Computed values

crystal	space group	case	functional	remark	ΔE_f [eV]
AlIn2N8Sc5	No. 10	neutral H interstitial (H(i)), vs. pure elements, 32 atoms/cell	r²SCAN+D3(BJ)-ATM	-	1.49
GaPdSrZn	No. 160	neutral vacancy on the Pd sublattice (V(Pd)), vs. pure elements, 32 atoms/cell	r²SCAN+SOC	doubtful: it includes the strain energy of another functional's geometry	1.72